Computed values

β-silicon nitride, Hf$_{Si}$-P$_{Si}$, charge -3, C1 symmetry, atom: the defect's P, with 2 N as neighbours
functional: r2SCAN meta-GGA
remark: further local modes may be missing
N–P–N bond angle: 102 °